YIr3 [R-3m], r2SCAN structure by r2SCAN + SOC + Boltzmann transport with a constant mean free path (remark: the same calculation in r2SCAN missed its lab check) → normal Hall coefficient at 295 K (low field along a, negative for n-type conduction) 1.47 ×10⁻¹⁰ m³/C, ordinary weak-field Hall coefficient at 295 K with the field along the c axis (negative for electron-like carriers) 2.42 ×10⁻¹⁰ m³/C, direction-averaged ordinary low-field Hall coefficient R_H at 295 K (negative for electrons) 1.79 ×10⁻¹⁰ m³/C
bcc Mo(110) / I4/mmm Pt2Si(112) junction, listed from the bottom up, matched at 6:2 surface cells, strained by up to 2.9%, each crystal's close-packed rows turned from the last one's by 16° by r²SCAN (remark: an idealized interface) → Mo–Pt2Si interlayer spacing (Mo bottom, Pt2Si top) 2.28 Å, shortest interfacial Mo–Si bond length, lower Mo to upper Pt2Si 2.63 Å, shortest interfacial Mo–Pt bond length, lower Mo to upper Pt2Si 2.67 Å